DFT results

| Crystal | Space group | Case | Theory | Enthalpy of formation [eV per atom] |
|---|---|---|---|---|
| monoclinic PbSb2Te4 | C2/m, monoclinic | spin polarisation off | r2SCAN | -0.21 |
| tetragonal CaPd4Si2 | P42/mnm, tetragonal | - | r2SCAN | -0.77 |
| hexagonal Fe3Ni | P63/mmc, hexagonal | - | PBEsol | 0.07 |
| monoclinic Cr2IrSe5 | Cm, monoclinic | - | r2SCAN+rVV10 | -0.61 |
| triclinic CrO4SeSn | P-1, triclinic | - | r2SCAN+U+rVV10 | -1.74 |
| orthorhombic Al8FeMn2 | Cmcm, orthorhombic | - | r2SCAN | -0.19 |
| Ni2Pd3 | I4/mmm | - | r2SCAN | 0.00 |
| monoclinic Ag6BrF23K6 | Cm, monoclinic | - | r2SCAN | -1.88 |